Calculated properties

When an H atom (of a hydroxyl; nearest O at 0.988 and 1.72 Å; its O has In at 2.11 Å (which has 5 O), In at 2.14 Å (6 O)) at interstitial H (charge +1; as a hydroxyl; nearest metals In at 2.4 Å, In at 2.6 Å, In at 2.8 Å, In at 2.9 Å and In at 3.4 Å) in amorphous multicomponent oxide with In, Ga and Zn cations in a mole ratio of 3:1:2 is calculated with LAK on r²SCAN geometries (remark: such values missed their lab check, which had only other elements; a learned potential made the glass), the quadrupole coupling C_Q of ²H is 0.222 MHz and the field-gradient asymmetry η is 0.09.
We ran r²SCAN + SOC + Boltzmann transport with a constant relaxation time on LiMgAuSn in F-43m (r2SCAN structure) (remark: the same calculation in r2SCAN missed its lab check on Hall coefficients for a constant mean free path; the lattice has imaginary phonons at 295 K in one or more functionals) and found that its ordinary weak-field Hall coefficient at 295 K (negative if electron-like) is 10.2 ×10⁻¹⁰ m³/C.
When the etch step (*O)3Si(OH) + H2O(g) → (*O)2Si(OH)2 + *OH (H2O breaking the Si-O back bond, with a neighbouring group of the surface as the proton's relay) on amorphous SiO2 surface with a coverage of 4.1 OH/nm² (at the Si that starts bonded to O at 1.59, O at 1.62, O at 1.64 and O at 1.65 Å, whose 1.65 Å bond breaks, 1.45 nm² cell) is calculated with r²SCAN+rVV10 (remark: one patch of a glass that a learned potential made; one site of one small amorphous model; the surface is metastable, as it has a lower form; charges from the smooth valence density), the total Bader charge of the atoms that came from the gas (at the transition state) is -0.09 e and the total Bader charge of the atoms that came from the gas (with the products adsorbed) is -0.09 e.
When 4-layer MoS2 with AbA CaC AbA BcB stacking (sites lettered from the bottom, anions in capitals) is calculated with r²SCAN+rVV10 (remark: not checked against measurements), the valence band maximum relative to the vacuum above (at Γ) is -5.606 eV, the share of the valence band maximum on layer 1 from the bottom is 7 %, the share of the valence band maximum on layer 2 from the bottom is 31 %, the share of the valence band maximum on layer 3 from the bottom is 45 %, the share of the valence band maximum on layer 4 from the bottom is 16 % and the conduction band minimum relative to the vacuum above (at K) is -4.498 eV.
We ran B2GP-PLYP-D3(BJ)//ωB97X-D3(BJ) on the gas-phase dissociative electron attachment e⁻ + EtCpH → EtCp + H⁻ (parent molecule: 1-ethylcyclopentadiene) (remark: not checked against measurements) and found that its thermochemical threshold energy at 0 K is 2.85 eV.
We ran ωB97M-V with measured sublimation enthalpies and rev-vdW-DF2's formation energy of the solid on the reaction 1/2 Co2(CO)8(g) + 2/3 Si3H8(g) → CoSi2(s) + 4 CO(g) + 8/3 H2(g) (remark: this method missed its lab check) and found that its reaction enthalpy at 298 K is -1.59 eV.
We ran r²SCAN-D4//ωB97X-D3(BJ) on the gas-phase dissociative electron attachment e⁻ + SiCl2(OSiH3) → SiCl2⁻ + SiH3O (remark: not checked against measurements) and found that its thermochemical threshold energy at 0 K is 2.54 eV.
When w-AlN:B with B at 25% of cation sites, filling adjacent (0001) cation layers successively (stress-free, Al36B12N48 cell) is calculated with r²SCAN (remark: not checked against measurements), the lattice constant a is 3.096 Å and the lattice constant c is 4.727 Å.
When the isolated neutral K–Rb diatomic system (lowest electronic state found, spin-unrestricted) is calculated with scalar-relativistic r²SCAN, the expectation value of S² (2 Å apart) is 0.00, the expectation value of S² (2.2 Å apart) is 0.00, the expectation value of S² (2.4 Å apart) is 0.00, the expectation value of S² (2.6 Å apart) is 0.00, the expectation value of S² (2.8 Å apart) is 0.00 and the expectation value of S² (3 Å apart) is 0.00.
We ran LAK on MgPt5P in P4/mmm (r2SCAN structure) and found that its mean Fermi velocity is 6.25 ×10⁵ m/s.
When lithium tantalate (LiTaO3) in R3c (LiNbO3-type structure, in tension along [2-1-13], other stresses relaxed) is calculated with r²SCAN, the strain energy (at 1% tensile strain) is 0.8 meV/atom, the strain energy (at 2.5% tensile strain) is 4.7 meV/atom, the strain energy (at 5% tensile strain) is 17.9 meV/atom, the strain energy (at 7.5% tensile strain) is 37.0 meV/atom, the strain energy (at 8.8% tensile strain) is 47.6 meV/atom and the strain energy (at 10% tensile strain) is 58.3 meV/atom.
When the abstraction reaction ReF6 + H → ReF5 + HF in the gas phase is calculated with ωB97M-V//ωB97X-D3(BJ) (remark: this method missed its lab check on activation energies; strong spin-orbit coupling is left out), the activation enthalpy at 298 K (from separated reactants, triplet path) is 25.9 kJ/mol.
When the isolated neutral Kr–Lu diatomic system (lowest electronic state found) is calculated with scalar-relativistic r²SCAN, the highest occupied orbital energy (1.4 Å apart) is -2.94 eV, the highest occupied orbital energy (1.5 Å apart) is -2.61 eV, the highest occupied orbital energy (1.6 Å apart) is -2.43 eV, the highest occupied orbital energy (1.8 Å apart) is -2.30 eV, the highest occupied orbital energy (2 Å apart) is -2.29 eV and the highest occupied orbital energy (2.2 Å apart) is -2.31 eV.
We ran scalar-relativistic r²SCAN on the isolated neutral C–Ca diatomic system (lowest electronic state found, head-on collision, by centre-of-mass energy) (remark: not checked against measurements) and found that its distance of closest approach (at 1 eV) is 1.501 Å, its distance of closest approach (at 3 eV) is 1.363 Å, its distance of closest approach (at 10 eV) is 1.146 Å, its distance of closest approach (at 30 eV) is 0.941 Å, its distance of closest approach (at 100 eV) is 0.727 Å and its distance of closest approach (at 300 eV) is 0.521 Å.
We ran transition-state theory on r²SCAN+rVV10 on the reaction MoOCl4 → MoOCl3* + Cl* at a full inhibitor layer of aniline (bound by aniline → C6H6N* + ½ H2; 2.6 per nm²) on bare Mo(110) (1.54 nm² cell, gas at 10 Pa) (remark: not checked against measurements; each molecule is taken to wait as the bound ion; from a constrained structure, not a true saddle; the adsorbed precursor is ionized, so this holds only at about one per cell; the inhibitors move aside, over an unknown barrier; the top may be a constrained point on the way into the layer; with estimated vibrations) and found that its log10 of the prefactor of the reaction from the adsorbed state in s⁻¹ (400 °C) is 12.6 and its log10 of the rate constant of the reaction from the adsorbed state in s⁻¹ (400 °C) is -2.5.
We ran B2GP-PLYP-D3(BJ)//ωB97X-D3(BJ) on gaseous FeOCl (name: chlorooxoiron) (remark: not checked against measurements; a ground state's spin is unsure) and found that its vertical ionization energy is 11.41 eV, its vertical electron affinity is 2.36 eV and its adiabatic electron affinity is 2.44 eV.